DFT results

| Crystal | Symmetry | Functional | Net moment [μB per atom] | measured |
|---|---|---|---|---|
| MnCoAlIn intermetallic | #74 | GGA-PBEsol | 0.63 | - |
| iron nickel phosphide FeNiP<sub>4</sub> | #10 | r²SCAN | 0.10 | - |
| PbFCl-type PrOCl | #129 | rSCAN | 0.67 | - |
| B2 CoFe | Pm-3m | GGA-PBEsol | 2.24 | saturation moment per atom = 2.5 μB (ordered CsCl type, 298 K, atomically ordered, approximate value) |